Calculated properties

We ran HSE06 on Tl2TeO3 (space group P21/c) and found that its computed band gap is 3.10 eV.
We ran r2SCAN on AsInSe (space group Pnma) and found that its formation energy is -0.43 eV/atom.
We ran r²SCAN+rVV10 on the (132) surface of HgZn2S3 (space group Fdd2) and found that its surface energy is 0.57 J/m2.
We ran HSE06 (on a learned potential's structures, which DFT didn't relax again where its forces were small, with any size correction from that potential's own relaxations, and in HSE06's lattice) on CaMnO₆Si₂ (space group C2/c) and found that its migration barrier for interstitial H along the easiest path, by HSE06 is 0.243 eV.
When La4Ni3RuSi4 (space group Pmm2) is calculated with r2SCAN, the density is 6.30 g/cm³, the energy above competing phases is 68 meV/atom, the cohesive energy is 5.26 eV/atom and the states at Fermi level is 0.79 per eV per atom.
We ran r²SCAN+rVV10 on a H interstitial in BeHg₃Te₄ (space group P-43m) (remark: may include the filling of a band) and found that its binding energy of one added H atom is -1.59 eV.
We ran r2SCAN on the (001) surface plane of PSc₃Te₃ (space group P2₁/m) (remark: on (001), O next to Sc, H to Sc and Te) and found that its barrier to splitting adsorbed H2O in r2SCAN is 1.05 eV, its barrier to splitting gaseous H2O in r2SCAN is 0.20 eV, its energy of H2O's fragments side by side in r2SCAN is 0.00 eV and its transition-state energy for splitting H2O in r2SCAN is 0.195 eV.
We ran r2SCAN on zircon-type scandium vanadate (space group I4₁/amd) and found that its formation energy is -3.15 eV/atom.
We ran HSE06+D3 on TmGaS3 (space group P21/m) and found that its density is 4.75 g/cm³.
When the (210) surface plane of Pd₄Se (space group P-42₁c) is calculated with r²SCAN+rVV10, the work function is 4.98 eV.
We ran r2SCAN on C₈La₈ReZn₇ (space group Cm) and found that its bulk modulus is 71 GPa.
We ran r²SCAN+rVV10 on BiLiNd (space group Pnma) (remark: 4f moments left out; the magnetic order is undecided) and found that its net magnetic moment is 0.00 μB/atom.
We ran the study of a defect in HSE06 (with r²SCAN's lattice and size correction) on Co incorporated on the Mg sublattice in Cd₇MgO₈ (space group P3m1) and found that its defect's donor level by HSE06, below the conduction-band bottom is 0.20 eV and its defect's deepest level by HSE06, from the nearer band edge is 0.20 eV.
We ran r²SCAN+U on Mn₁₆MoO₄₈Si₁₅ (space group P1) and found that its bulk modulus is 95 GPa.
When Ni₈Zn (space group I4/mmm) is calculated with r²SCAN+rVV10, the formation energy is -0.04 eV/atom.
When the (110) surface plane of Ag₄CdPm (space group F-43m) is calculated with r2SCAN, the surface energy is 1.05 J/m2.
When Sc2Fe (space group I4/mmm) (no spin) is calculated with r2SCAN, the volume is 18.6 Å³/atom.
We ran r2SCAN on Cu2BeSiSe4 (space group I-4) and found that its shear modulus is 39 GPa and its Young's modulus is 99 GPa.
We ran r²SCAN+U, at the ground state's structure on LiSrAlF6 (space group P-31c) and found that its estimated depth of Ce³⁺'s 5d level below the conduction band is 2.29 eV.
When SbTa₂₄W₇ (space group Fmmm) is calculated with r2SCAN, the net magnetic moment is 0.00 μB/atom.
When Ni7Pt5 (space group P2) is calculated with r2SCAN, the volume is 12.9 Å³/atom.
When the (11-1) surface plane of C₄Nb₅Zr (space group C2/m) is calculated with r2SCAN, the surface energy is 2.56 J/m2.
When O₈Si₂V₃ (space group P2₁/c) is calculated with r2SCAN, the density is 3.95 g/cm³, the energy above competing phases is 46 meV/atom and the cohesive energy is 6.27 eV/atom.
We ran r2SCAN on LaRh₂Sn (space group P6₃/mmc) and found that its formation energy is -0.76 eV/atom.